First-principles data

* Zr3GeO(100) slab (#63), 3.5 Å film: LDA vacuum work function 3.63 eV